Simulation summary

Task: estimate the B3LYP result for Pb2SiO4 (#14).
Answer: formation energy -1.99 eV per atom
When Pb2SiO4 (phase not stated) is measured, the formation enthalpy is -1363.1 kJ/mol (298 K).

Task: estimate the DFT-r2SCAN result for HgGe5Si2SbAs (#44).
Answer: formation energy 0.07 eV per atom